Calculated properties

CdI2-type HfSe₂ by rev-vdW-DF2 => shear modulus (Hill average) 24.25 GPa, Young's modulus (Hill average) 59.08 GPa, elastic constant C11 120.2 GPa, elastic constant C12 24.16 GPa, elastic constant C13 9.21 GPa
VSSe, 2D form, in the unit cell of TiSSe by DFT-PBEsol => mean distance to the nearest neighbour 2.408 Å, height between the outermost atoms 2.856 Å, mean distance from the V site to its 6 nearest neighbours 2.436 Å
HfTiVN3 (P3m1), +1.6% biaxial strain in the (10-10) plane, other dimensions held by WC => density of states within about 0.2 eV of the Fermi level 0.516 states/eV per atom
ordered Ge₀.₁₂₅Si₀.₈₇₅C (P3m1), -2.25% uniaxial deformation along [0001], cell otherwise fixed by DFT-PBE => hole mass (harmonic mean over directions) 0.715 m_e, energy relative to the unstrained cell 9.200 meV/atom, uniaxial stress, positive in tension -12.32 GPa
Cu2InGaO4 (P-6m2) by r2SCAN+D4 => shear modulus (Hill average) 46.97 GPa, Young's modulus (Hill average) 128.0 GPa, elastic constant C11 205.1 GPa, elastic constant C12 93.77 GPa, elastic constant C13 113.8 GPa
Pb2Mn2Te5 (P-3m1) by rVV10 => formation energy -0.2 eV per atom
T1-Mo₅Si₃, ε_biax = -0.5% in the (001) plane by DFT-PBE => strain normal to the (001) plane 0.365 %
Sc₂Ge₂Se₅ (P3̄m1) by GW (G₀W₀@PBEsol) => calculated smallest direct gap 1.069 eV
Ga4NAs3 (R3m) by DFT-PBE => volume 21 Å³ per atom
HfSiO4 (F-43m) by DFT-PBE => bulk modulus 107 GPa
Na₂Fe₃TaO₈ (C2/m) by PBE+U => lattice constant a 10.84 Å, lattice constant b 6.235 Å, lattice constant c 6.267 Å, β of the conventional cell 125.2 °
ordered AlSb₀.₅As₀.₅ (R3m) by GW (G₀W₀@PBE) => calculated band gap 1.2 eV
NbSiC₂ (R3m) by PET-OMat-S (machine-learned potential) => shear modulus (Hill average) 78.80 GPa, Young's modulus (Hill average) 206.9 GPa, elastic constant C11 323.8 GPa, elastic constant C12 107.3 GPa, elastic constant C13 105.2 GPa, elastic constant C33 381.1 GPa
Cu₃In₅Sn₃Sb (Amm2), uniaxial strain ε = +1.6% along [010] by WC => density of states within about 0.4 eV of the Fermi level 0.415 states/eV per atom
CuAlC₂O₆ (R3̄), (0001)-plane biaxial strain: +1.5%, cell clamped out of plane by MACE-MPA-0 (machine-learned potential) => lowest optical phonon at the zone centre (negative if imaginary) 75.80 cm⁻¹
Co₃Te₄ (Fd3̄m) by DFT-PBE (remark: doubtful) => net magnetic moment 0.1 μB per atom
hexagonal Ni₂In by WC => density of states within about 0.2 eV of the Fermi level 0.695 states/eV per atom
Sn₅HfCr₄O₁₅ (Cm) by DFT-r2SCAN => largest spin moment on one atom 2.830 μB
spinel ZnIn2O4 (Fd-3m) by optB88-vdW (remark: doubtful: it includes the strain energy of another functional's geometry) => formation energy -1.7 eV per atom
Ca6As3Br2Cl (P31m) by PBE+D3(BJ) => formation energy -1.6 eV per atom
TiW2VSi4 (Pmm2) by PET-MAD-S 1.6 (machine-learned potential) (remark: doubtful: it relaxed to a cell whose proportions differ from the given one's by over 8%) => formation energy -0.2 eV per atom
Mn₄HgPb (P6̄m2) by MACE-MPA-0 (machine-learned potential) (remark: not the ground state) => lowest optical phonon at the zone centre (negative if imaginary) -37.68 cm⁻¹
Cs₂Ni₃PbF₁₂ (R3̄m) by PBE+U => formation energy -2.5 eV per atom
GaAlO₃ (R3c), ε_biax = -0.75% in the (0001) plane by PET-OMat-S+D3(BJ) (machine-learned potential) => energy relative to the unstrained cell 1.660 meV/atom, mean in-plane stress, positive in tension -3.757 GPa